{"formula": "gaseous Se(CF3)2", "case": "name: bis(trifluoromethyl)selenium", "xc": "ωB97X-D3(BJ)", "center-to-ligand Se-C separation [Å]": 1.961, "θ_C-Se-C [deg]": 96}